compound	symmetry	case	method	longest distance from P to its first shell of neighbours [Å]	strain normal to the (001) plane [%]
monoclinic MnPTe3	C2/m	-3% biaxial strain parallel to (001)	rev-vdW-DF2	2.186	3.138